DFT results

When Cu1 Ir1 Pd1 Zr1 (#47) is calculated with r2SCAN, the number of 3d electrons per copper atom in filled states is 9.7 and the Cu 3d-band center vs. EF (occupied states) is -3.48 eV. We ran r2SCAN on Cd3 Cs4 F12 Na1 (#229) and found that its number of 5p electrons per cesium atom in filled states is 5.9, its Cs 5p-band center vs. EF (occupied states) is -4.83 eV, its number of 4d electrons per cadmium atom in filled states is 9.9, its Cd 4d-band center vs. EF (occupied states) is -5.40 eV, its number of 2p electrons per fluorine atom in filled states is 5.8 and its F 2p-band center vs. EF (occupied states) is -1.54 eV.